Calculated properties

According to PBEsol, the band of the symmetric Al-O stretch of OH bonded to two Al (one mode per cell) at the reacting site after the step O-H* + (O)2HfCl2* → (O)3HfCl* + HCl (earlier: HfCl4 binds at O-H and loses Cl as HCl, then the grafted group loses Cl as HCl to another O-H) on hydroxylated α-Al2O3(0001), with 15.3 bridging OH per nm² (1.4 nm² cell) (remark: the product may have lower forms) has a mean length of the bonds involved in the stretch of 1.827 Å.

According to optB88-vdW on rev-vdW-DF2 geometries, an ordered monolayer of the sulfonic acid C4H10O3S (R-SO3H → RSO3* + ½ H2, R = butyl) on bare Pt(111) (3.75 molecules per nm², 1 per cell) (remark: not checked against measurements; noisy by about 0.05 eV) has a WF of the uncoated surface of 6.00 eV.

According to r2SCAN, an ordered substitutional alloy with Sn occupying 1/16 of the Mo sites in Mo (molybdenum) (space group No. 229) (neutral Mo15Sn cell of symmetry Pm-3m, in tension along [100], other stresses relaxed) has a true axial stress σ_t under 15% tensile strain of 23.8 GPa and a true axial stress σ_t under 17.5% tensile strain of 22.6 GPa.

At the r2SCAN+rVV10 level, a Fe atom (in C4FeO4; bonded to 4 C, and to O of the surface) of the adsorbed product of the step Fe(CO)5 → Fe(CO)4* + CO on hydroxylated m-HfO2(-111) with terminal and bridging OH coverages of 2.3 and 2.3 nm⁻² (coverage 0.76 per nm²) (remark: the product may have lower forms) shows a length of the shortest iron–carbon bond of 1.75 Å, a longest Fe–C bond length of 1.81 Å, an interatomic distance of the Fe-O bond (adsorbate to substrate) of 2.06 Å and a Δz above the uppermost heavy atom of the adsorbate-free surface of 1.6 Å.

According to optB88-vdW//rev-vdW-DF2, hydrogen adatom on Si-terminated PtSi(011) (lattice axes b < a < c) bearing 7.6 preadsorbed F atoms per square nanometre (1.58 nm² cell) (remark: the same calculation in rev-vdW-DF2 missed its lab check on clean surfaces; the surface itself rearranges; the layer rearranges into a lower form than its reference; an adsorbed state may be short-lived; the layer has a lower arrangement that the search missed; may include a further rebuilding of the surface) has a H2(g)-referenced formation energy of 0.03 eV and an adsorption energy difference from the bare surface (positive if weaker) of 0.66 eV.

According to HSE06, In on Hf's site near the interface of amorphous HfO2 on amorphous In3GaZn2O8 (5.6 Å into the amorphous HfO2 from interface 2, at a site bonded to 6 O) (remark: one site in one model; involves a charge at which the stack's own anions bond to each other; this method missed its lab check) has an effective correlation energy U_eff at charge state 0 of -0.39 eV.

At the r2SCAN+rVV10 level, a shorted thin-film capacitor of wurtzite-structured ZnO(0001) with Ti-terminated TiN(111) as top and bottom electrodes (8 cation planes thick, rock-salt TiN strained to fit the film, single domain) (remark: not checked against measurements; an interface reacted; sensitive to the k-mesh; carriers spilled into the film in r2SCAN+rVV10, so barriers and fields reflect a pinned band edge, not the interface) shows an out-of-plane electric field E_film (negative if opposed to the polarization P) of 2.8 MV/cm.

According to HSE06 on r2SCAN geometries, Mo-doped MgZnO2 (Pmc2₁), 6.25% Mo_Mg, 1.3×10²¹ cm⁻³ (ordered alloy, periodic array of neutral dopants, at the undoped r2SCAN lattice, site symmetry 1, no spin-orbit coupling) (remark: not checked against measurements; another form is close in energy, and other methods may prefer it; one dopant per cell can't show mixed charge states) has a number of free electrons per dopant atom of 1.

According to PBE0-D3(BJ)//ωB97X-D3(BJ), the gas-phase dissociative electron attachment e⁻ + BPhCl2 → BCl2 + Ph⁻ (remark: not checked against measurements) has a thermochemical onset at 0 K of 4.05 eV.

At the RPBE on r2SCAN+rVV10 geometries level, a polar orthorhombic Hf0.5Zr0.5O2(111) thin film (space group Pca2_1) with rhodium (111) top and bottom electrodes shorted together (6 cation planes thick, ordered alloy, fcc Rh strained to fit the film, abrupt single-domain model, polarization counted from cubic fluorite, with 1/2 O added and 1/2 H added for each outermost cation at its top interface, polarized away from the top interface) (remark: not checked against measurements; includes any change in the interface's reconstruction) shows a reaction energy for hydroxylating the stoichiometric interface from O2 and H2 at 0 K, uncorrected of -1.95 eV per OH added.

At the r2SCAN ΔSCF level, N on O's site next to P on Si's site in HfSiO4 (space group I41/amd) (charge -2, atom: Hf with 7 O at 2.03 to 2.45 Å and 1 N at 2.14 Å, 2.1 Å from the defect) (remark: such values missed their lab check, which had only other elements; the frozen core may make Hf's shifts 10 to 20% too large) shows a Hf 4f core-level binding energy shift from the defect-free crystal of -1.52 eV, an initial-state Hf 4f binding-energy shift with respect to the pristine crystal of -1.43 eV and a ΔE_B(Hf 4f) due to final-state effects (vs. the pristine host) of -0.09 eV.

At the G0W0@ωB97X-D3(BJ)//ωB97X-D3(BJ) level, gaseous Y(NH2)(NEtMe)2 (name: amidobis(ethylmethylamido)yttrium) (remark: not checked against measurements) shows an ionization energy of occupied level 13, counted from the highest, degenerate levels grouped of 15.0 eV, an ionization energy of occupied level 14, counted from the highest, degenerate levels grouped of 15.3 eV, an ionization energy of occupied level 15, counted from the highest, degenerate levels grouped of 15.6 eV, an ionization energy of occupied level 16, counted from the highest, degenerate levels grouped of 18.9 eV, an ionization energy of occupied level 17, counted from the highest, degenerate levels grouped of 21.0 eV and an ionization energy of occupied level 18, counted from the highest, degenerate levels grouped of 23.7 eV.